compound  space group  method  energy of mixing from In3ScO6 and La3ScO6 in the R-3 structure [meV/atom]
Sc$_{2}$InLa$_{5}$O$_{12}$  P1  HSE06  23.84